DFT results

| Compound | Space group | Theory | Cohesive energy [eV per atom] | measured |
|---|---|---|---|---|
| BaCu2GeS4 | P3121 | DFT (r2SCAN) | 4.15 | - |
| 2H-tin disulfide | P-3m1 | DFT (r2SCAN) | 3.55 | cohesive energy = 3.49 eV per atom (heats of formation) |
| gadolinium arsenide | Fm-3m | DFT (r2SCAN) | 5.19 | - |
| chalcopyrite CuSe2Tl | - | r2SCAN+rVV10 | 3.25 | - |
| Fe2GeO4 | Fd-3m | r2SCAN+rVV10 | 5.21 | - |
| PtTe | R-3m | DFT (r2SCAN) | 4.36 | - |
| lanthanum phosphate | P2_1/c | r2SCAN+rVV10 | 6.55 | - |
| spinel CuS4V2 | - | DFT (r2SCAN) | 4.58 | - |